Calculated properties

At the optB88-vdW//rev-vdW-DF2 level, HCO on Cp-precovered Ru(10-15) (1.8 Cp/nm²) (1.69 nm² surface supercell) (remark: the same calculation in rev-vdW-DF2 missed its lab check on clean surfaces) shows a formation energy (against CH4(g), H2O(g) and H2(g)) of 0.78 eV.
At the HSE06 level, F on O's site in amorphous InGaZnO4 of low density (4.75 g/cm³) (mean over 5 sites with 1 In + 1 Ga around the defect's anion, Fermi level at the conduction band minimum, against ½F2 and ½O2) (remark: a learned potential made the glass; not checked against measurements; some of its traps are shallow in r2SCAN, and may ionise in a larger cell) shows a formation energy (charge -1) of -0.20 eV.
At the r²SCAN+rVV10//rev-vdW-DF2 level, CHCHCHC on Al-terminated Ni2Al3(10-11) (remark: the same calculation in rev-vdW-DF2 missed its lab check) shows a formation energy (against CH4(g) and H2(g)) of 4.24 eV.
According to r²SCAN+rVV10//rev-vdW-DF2, MoI adsorbed on Mo/Si-terminated tetragonal MoSi2(110) (remark: the same calculation in rev-vdW-DF2 missed its lab check) has a formation energy (against Mo(s), HI(g) and H2(g)) of -0.49 eV.
At the HISS level, an interstitial O atom near the interface of Al2O3 with Al0.25Ga0.75N(0001) (0.9 Å into the amorphous Al2O3 from interface 1, the Ga face, (0001), of Al0.25Ga0.75N against Al2O3, bonded to 3 Al at charge +1, bonded to 3 Al at charge -2, Fermi level at the VBM of Al0.25Ga0.75N, against O2 molecules) (remark: one site in one model; not checked against measurements) shows a formation energy (charge -1) of 3.22 eV and a formation energy (charge -2) of 5.04 eV.
At the HSE06+D3(BJ) level, W_Hf near the interface of monolayer WSe2 capped with amorphous HfO2 (1.8 Å into the amorphous HfO2 from interface 1, at a site bonded to 5 O, Fermi level at the VBM of monolayer WSe2, against bcc W and hcp Hf) (remark: one site in one model; a hybrid's energy for a metal is a doubtful reference; not checked against measurements) shows a formation energy (charge 0) of 6.09 eV.
At the RPBE//rev-vdW-DF2 level, SiH3 adsorbed on Rh(211) precovered with 1.7 acac per nm² (1.78 nm² cell, acac: acetylacetonate) (remark: the same calculation in rev-vdW-DF2 missed its lab check on clean surfaces; an adsorbed state may be short-lived) shows a formation energy (against SiH4(g) and H2(g)) of -1.15 eV.
According to HISS, O_i in the interfacial region of Al2O3 on Ge(001) (0.1 Å into the amorphous Al2O3 from interface 2, the lower (001) face of Ge against Al2O3, bonded to 1 Al + 2 Ge at charge 0, bonded to 2 Ge at charge -2, Fermi level at the VBM of Ge, against O2 molecules) (remark: one site in one model; the defect moves or rebonds away from this site; not converged with the cell's size; not checked against measurements) has a formation energy (charge 0) of -2.29 eV.
According to r2SCAN, P on Si's site near the interface of SiO2 on the polar faces of 4H-SiC (2.3 Å into the amorphous SiO2 from interface 2, the C face, (000-1), of 4H-SiC against SiO2, at a site bonded to 1 C + 3 O, Fermi level at the VBM of 4H-SiC, against black P and Si) (remark: one site in one model; its depth differs with its charge; not checked against measurements) has a formation energy (charge +1) of 0.84 eV.
According to r2SCAN, fluorine substituting for oxygen in amorphous gallium zinc oxide with Ga:Zn = 1:1 (for E_F at the conduction band minimum and ½F2 and ½O2 reservoirs, at the oxygen site formerly bound to gallium at 1.84 and 1.89 Å and zinc at 1.91 Å) (remark: a learned potential made the glass; not checked against measurements; one site in one model; includes a lasting rearrangement of the glass) has a formation energy (charge +1) of -0.37 eV.
At the HSE06 level, a vacancy on the Ga site near the interface of HfO2 and GaN (0001) (Ga-polar (0001) GaN/HfO2 interface 1, 3.5 Å deep in GaN, 4 N neighbours, E_F = E_VBM(GaN), referenced to α-Ga) (remark: one site in one model; the defect moves or rebonds away from this site; includes a wider rearrangement of the stack; not converged with the cell's size; an unsure charge correction; a hybrid's energy for a metal is a doubtful reference; not checked against measurements) shows a formation energy (charge +4) of 1.72 eV.
According to HSE06, interstitial H near the interface of Hf0.5Zr0.5O2/SiO2 on Si(001) (0.7 Å into the amorphous SiO2 from interface 2, the first interface of SiO2 with Hf0.5Zr0.5O2, bonded to 1 O at charge +1, bonded to 1 Hf + 1 Zr at charge -1, Fermi level at the VBM of Si, against H2 molecules) (remark: one site in one model; its depth differs with its charge; not checked against measurements) has a formation energy (charge -1) of 0.81 eV.
At the RPBE//rev-vdW-DF2 level, SiH3SiH2 adsorbed on Si/Ti-terminated Ti5Si3(0001) (remark: the same calculation in rev-vdW-DF2 missed its lab check; the program warned about an electronic state) shows a formation energy (against SiH4(g) and H2(g)) of -1.52 eV.
At the DD-PBE0 level, fluorine substituting for oxygen in amorphous gallium zinc oxide with Ga:Zn = 1:2 (O site, host d(O–Zn) = 1.95, 1.97, 2.00, 2.02 Å, E_F = E_CBM, μ = ½E(F2) and ½E(O2)) (remark: a learned potential made the glass; not checked against measurements; one site in one model; includes a lasting rearrangement of the glass) shows a formation energy (charge +1) of -0.80 eV.
According to RPBE//rev-vdW-DF2, CH2 adsorbed on Ir(111) precovered with 7.8 Cl per nm² (1.03 nm² cell) (remark: the same calculation in rev-vdW-DF2 missed its lab check on clean surfaces; the layer rearranges into a higher form than its reference, and a lower one may exist; the search may have missed a lower arrangement of the layer) has a formation energy (against CH4(g) and H2(g)) of 2.04 eV.
According to r2SCAN, an In vacancy near the interface of Al2O3 on In-terminated InP(001) (0.2 Å into the InP from interface 1, the upper cation-terminated (001) face of InP against Al2O3, at a site bonded to 3 O + 2 P, Fermi level at the VBM of InP, against tetragonal In) (remark: one site in one model; not converged with the cell's size; not checked against measurements) has a formation energy (charge -3) of 5.92 eV.
At the DD-PBE0 level, interstitial Cl in amorphous In-Ga-Zn-O with an In:Ga:Zn atomic ratio of 10:1:1 (at a site where it relaxes in charge state -1 to a chloride ion with Cl–In bond lengths of 2.64, 2.72 and 2.94 Å, Fermi level at the CBM, relative to ½Cl2) (remark: a learned potential made the glass; not checked against measurements; one site in one model; includes a lasting rearrangement of the glass) shows a formation energy (charge -1) of -0.99 eV.
According to rev-vdW-DF2, CH2C(CH)CH2 adsorbed on Hf/N-terminated HfN(100) (remark: this method missed its lab check) has a formation energy (against CH4(g) and H2(g)) of 3.56 eV.
According to RPBE//rev-vdW-DF2, SiH2CH3 adsorbed on Si-terminated NbSi2(10-12) precovered with 7.8 CH3O per nm² (1.53 nm² cell) (remark: the same calculation in rev-vdW-DF2 missed its lab check on clean surfaces; the surface itself rearranges; an adsorbed state may be short-lived) has a formation energy (against CH4(g), SiH4(g) and H2(g)) of 1.88 eV and a change in adsorption energy from the clean surface (positive if weaker) of 1.96 eV.
At the rev-vdW-DF2 level, CHCHNH2 adsorbed on Al-terminated NiAl(100) (remark: this method missed its lab check) shows a formation energy (against CH4(g), NH3(g) and H2(g)) of 0.51 eV.
At the r²SCAN+rVV10//rev-vdW-DF2 level, CH3CO adsorbed on Ni-terminated δ-Ni2Si(100) (axes b < a < c) precovered with 15.3 Si per nm² (1.05 nm² cell) (remark: the same calculation in rev-vdW-DF2 missed its lab check on clean surfaces; the surface itself rearranges) shows a formation energy (against CH4(g), H2O(g) and H2(g)) of 1.54 eV and a change in adsorption energy from the clean surface (positive if weaker) of -0.24 eV.
According to optB88-vdW//rev-vdW-DF2, SiHCl2 adsorbed on Ru/Si-terminated CsCl-type RuSi(110) precovered with 6.2 CO per nm² (0.97 nm² surface supercell) (remark: the same calculation in rev-vdW-DF2 missed its lab check on clean surfaces) has a formation energy (against HCl(g), SiH4(g) and H2(g)) of -2.80 eV and a change in adsorption energy from the clean surface (positive if weaker) of 0.26 eV.
At the HSE06 level, Hf_Si close to the HfO2–Si(001) interface (8.1 Å into the Si from interface 2, the lower (001) face of Si against HfO2, at a site bonded to 4 Si, Fermi level at the VBM of Si, against hcp Hf and Si) (remark: one site in one model; a hybrid's energy for a metal is a doubtful reference; not checked against measurements) shows a formation energy (charge 0) of 2.49 eV.
At the r2SCAN level, an O vacancy in the interfacial region between an amorphous Al2O3 film and the ZnO(11-20) substrate (3.8 Å into the ZnO from interface 1, at a site bonded to 4 Zn, Fermi level at the VBM of ZnO, against O2 molecules) (remark: one site in one model; not checked against measurements) shows a formation energy (charge +2) of 2.66 eV, a formation energy (charge +1) of 3.74 eV and a formation energy (charge 0) of 4.13 eV.
At the r2SCAN level, a Si vacancy near the interface of HfO2/SiO2 on Si(110) (0.6 Å into the Si from interface 4, the lower (110) face of Si against SiO2, at a site bonded to 1 O + 3 Si, Fermi level at the VBM of Si, against Si) (remark: one site in one model; the defect moves or rebonds away from this site; includes a wider rearrangement of the stack; not converged with the cell's size; not checked against measurements) shows a formation energy (charge -2) of 5.01 eV.
According to rev-vdW-DF2, atomic H on the (110) facet of RhAl terminated by both Al and Rh, precovered with 7.9 CH3 per square nanometre (1.01 nm² surface supercell) (remark: this method missed its lab check on clean surfaces) has a formation energy (against H2(g)) of -0.18 eV and a change in adsorption energy from the clean surface (positive if weaker) of 0.31 eV.
At the rev-vdW-DF2 level, OH adsorbed on Si-terminated RhSi(011) (MnP type, axes b < a < c) carrying 12.6 preadsorbed Si per nm² (1.58 nm² surface supercell) (remark: this method missed its lab check on clean surfaces; the surface itself rearranges; the layer rearranges into a higher form than its reference, and a lower one may exist; the search may have missed a lower arrangement of the layer) shows a formation energy (against H2O(g) and H2(g)) of -1.16 eV and a change in adsorption energy from the clean surface (positive if weaker) of 0.06 eV.
At the optB88-vdW//rev-vdW-DF2 level, cyclo[CCCH2CHCHCHCHCH2] adsorbed on the mixed Al/Cu termination of θ-CuAl2(101) (remark: the same calculation in rev-vdW-DF2 missed its lab check) shows a formation energy (against CH4(g) and H2(g)) of 9.05 eV.
At the HSE06 level, N_O defect near the interface between amorphous Al2O3 and the amorphous InGaZn4O7 beneath it (1.0 Å into the amorphous InGaZn4O7 from interface 1, at a site bonded to 1 Al + 2 Ga + 1 Zn, Fermi level at the VBM of amorphous InGaZn4O7, against N2 molecules and O2 molecules) (remark: one site in one model; includes a wider rearrangement of the stack; not converged with the cell's size; not checked against measurements) shows a formation energy (charge +4) of -0.05 eV.
At the HSE06 level, Ga on As's site near the interface of Al2O3 on cation-terminated In0.5Ga0.5As(001) (4.7 Å into the In0.5Ga0.5As from interface 2, the lower cation-terminated (001) face of In0.5Ga0.5As against Al2O3, at a site bonded to 2 Ga + 2 In, Fermi level at the VBM of In0.5Ga0.5As, against α-Ga and grey As) (remark: one site in one model; not converged with the cell's size; a hybrid's energy for a metal is a doubtful reference; not checked against measurements) shows a formation energy (charge +2) of 2.47 eV and a formation energy (charge 0) of 2.21 eV.
At the HSE06 level, a missing Si atom close to the SiO2/Si(111) heterointerface (on the Si side, 4.0 Å from interface 1, site with 4 Si nearest neighbors, Fermi level at the Si valence band maximum, Si reservoir) (remark: one site in one model; not checked against measurements) shows a formation energy (charge 0) of 4.06 eV.
At the r²SCAN+rVV10//rev-vdW-DF2 level, NH on the Al-precovered (14.3 atoms nm⁻²), Al/Co-terminated CoAl(110) surface (0.91 nm² surface supercell) (remark: the same calculation in rev-vdW-DF2 missed its lab check on clean surfaces; the slab's lower magnetic state isn't used) shows a formation energy (against NH3(g) and H2(g)) of -1.30 eV and a change in adsorption energy from the clean surface (positive if weaker) of -0.77 eV.